{"compound": "tetragonal BeGeSb2", "space_group": "I-42d", "system": "electron transport", "method": "r2SCAN with spin–orbit coupling", "remark": "The undoped crystal's own electrons and holes change the coefficient by 10 μV/K or more up to 10¹⁹ per cm³ at 300 K, up to 10¹⁹ at 600 K and up to 10²⁰ at 900 K, and the second set's often at heavier doping and lower temperature too. Those values, of which some even have their sign reversed, hang on the gap, and on giving electrons and holes the same relaxation time. r2SCAN usually makes a gap too narrow. HSE06 gives these bands a gap of 0.36 eV", "thermopower at 600 K for a doping level of 1e+18 cm⁻³ [μV K⁻¹]": 19, "thermopower at 600 K for a doping level of 1e+19 cm⁻³ [μV K⁻¹]": -39, "thermopower at 600 K for a doping level of 1e+20 cm⁻³ [μV K⁻¹]": -128, "thermopower at 600 K for a doping level of 1e+21 cm⁻³ [μV K⁻¹]": -71}
{"compound": "orthorhombic Li2PdP2O7", "space_group": "Imma", "method": "r2SCAN", "specific isochoric heat capacity c_v at T = 298 K [J g⁻¹ K⁻¹]": 0.657}
{"compound": "monoclinic rhodium diantimonide", "space_group": "P2_1/c", "system": "electron transport", "method": "HSE06 with spin–orbit coupling", "thermopower at 600 K for a doping level of 1e+18 cm⁻³ [μV K⁻¹]": 16, "thermopower at 600 K for a doping level of 1e+19 cm⁻³ [μV K⁻¹]": -101, "thermopower at 600 K for a doping level of 1e+20 cm⁻³ [μV K⁻¹]": -236, "thermopower at 600 K for a doping level of 1e+21 cm⁻³ [μV K⁻¹]": -109}
{"compound": "tetragonal MnFe2F8", "space_group": "I-42m", "method": "r2SCAN+U and HSE06", "static relative permittivity": 17.4}
{"compound": "Ge3SeS2", "space_group": "P21/m", "method": "r2SCAN+rVV10", "energy above hull (E_hull) [meV/atom]": 64, "cohesive energy of the solid [eV/atom]": 3.72, "mass density [g/cm³]": 4.60}
{"compound": "SrSnIrO6", "space_group": "P-31c", "method": "r2SCAN", "atomic volume [Å³ per atom]": 14.5}
{"compound": "monoclinic RuAsTe", "space_group": "P2_1/c", "system": "electron transport", "method": "HSE06 with spin–orbit coupling", "thermopower at 600 K for a doping level of 1e+18 cm⁻³ [μV K⁻¹]": -686, "thermopower at 600 K for a doping level of 1e+19 cm⁻³ [μV K⁻¹]": -489, "thermopower at 600 K for a doping level of 1e+20 cm⁻³ [μV K⁻¹]": -299, "thermopower at 600 K for a doping level of 1e+21 cm⁻³ [μV K⁻¹]": -140}
{"compound": "orthorhombic La3AlO6", "space_group": "Cmc2_1", "method": "r2SCAN", "root-mean-square displacement of La along one axis at 0 K [Å]": 0.033, "root-mean-square displacement of Al along one axis at 0 K [Å]": 0.044, "root-mean-square displacement of O along one axis at 0 K [Å]": 0.059}
{"compound": "cubic TiMnIrGe", "space_group": "F-43m", "method": "r2SCAN", "root-mean-square displacement of Ti along one axis at 298 K [Å]": 0.058, "root-mean-square displacement of Mn along one axis at 298 K [Å]": 0.059, "root-mean-square displacement of Ir along one axis at 298 K [Å]": 0.054, "root-mean-square displacement of Ge along one axis at 298 K [Å]": 0.062}
{"compound": "tetragonal NaPrO2", "space_group": "I4_1/amd", "method": "r2SCAN", "avg. on-site spring constant k of Na [N/m]": 52, "avg. on-site spring constant k of Pr [N/m]": 221, "avg. on-site spring constant k of O [N/m]": 120}
{"compound": "Ba6Sc2Al4O15", "space_group": "P2/c", "system": "at 300 K", "method": "r2SCAN", "a-axis κ_ph within one 100 nm crystallite [W m⁻¹ K⁻¹]": 1.4, "lattice contribution to the thermal conductivity along b within one grain of size 100 nm [W m⁻¹ K⁻¹]": 1.6, "intragrain lattice thermal conductivity along c for a grain size of 100 nm [W m⁻¹ K⁻¹]": 1.4}
{"compound": "hexagonal YMgGa", "space_group": "P-62m", "method": "r2SCAN with spin–orbit coupling", "remark": "The undoped crystal's own electrons and holes change the coefficient by 10 μV/K or more up to 10²⁰ per cm³ at 300 K, up to 10²¹ at 600 K and up to 10²¹ at 900 K, and the second set's often at heavier doping and lower temperature too. Those values, of which some even have their sign reversed, hang on the overlap, and on giving electrons and holes the same relaxation time. r2SCAN can close a real gap. HSE06 gives these bands no gap", "intrinsic σ/τ at 300 K [×10¹⁸ per Ω m s]": 44, "intrinsic σ/τ at 600 K [×10¹⁸ per Ω m s]": 45, "intrinsic σ/τ at 900 K [×10¹⁸ per Ω m s]": 49}
{"compound": "triclinic C12H26Cl2N2O2", "space_group": "P-1", "method": "r2SCAN+rVV10", "phonon contribution to the Helmholtz free energy (T = 50 K) [meV/atom]": 242, "phonon contribution to the Helmholtz free energy (T = 100 K) [meV/atom]": 241, "phonon contribution to the Helmholtz free energy (T = 200 K) [meV/atom]": 236, "phonon contribution to the Helmholtz free energy (T = 298 K) [meV/atom]": 229, "phonon contribution to the Helmholtz free energy (T = 600 K) [meV/atom]": 189, "phonon contribution to the Helmholtz free energy (T = 1000 K) [meV/atom]": 105}
{"compound": "monoclinic strontium orthotitanate", "space_group": "P2_1/c", "system": "hole transport", "method": "r2SCAN with spin–orbit coupling", "remark": "The holes are so heavy that they may hop rather than move in bands, which the calculation assumes", "thermopower at 900 K for a doping level of 1e+18 cm⁻³ [μV K⁻¹]": 818, "thermopower at 900 K for a doping level of 1e+19 cm⁻³ [μV K⁻¹]": 620, "thermopower at 900 K for a doping level of 1e+20 cm⁻³ [μV K⁻¹]": 421, "thermopower at 900 K for a doping level of 1e+21 cm⁻³ [μV K⁻¹]": 224}
{"compound": "orthorhombic In2GeS4", "space_group": "Pnma", "system": "hole transport", "method": "HSE06 with spin–orbit coupling", "thermopower at 900 K for a doping level of 1e+18 cm⁻³ [μV K⁻¹]": 654, "thermopower at 900 K for a doping level of 1e+19 cm⁻³ [μV K⁻¹]": 458, "thermopower at 900 K for a doping level of 1e+20 cm⁻³ [μV K⁻¹]": 263, "thermopower at 900 K for a doping level of 1e+21 cm⁻³ [μV K⁻¹]": 65}
{"compound": "3R-tungsten disulphide", "space_group": "R3m", "system": "electron transport", "method": "HSE06 with spin–orbit coupling", "thermopower at 600 K for a doping level of 1e+18 cm⁻³ [μV K⁻¹]": -647, "thermopower at 600 K for a doping level of 1e+19 cm⁻³ [μV K⁻¹]": -450, "thermopower at 600 K for a doping level of 1e+20 cm⁻³ [μV K⁻¹]": -265, "thermopower at 600 K for a doping level of 1e+21 cm⁻³ [μV K⁻¹]": -117}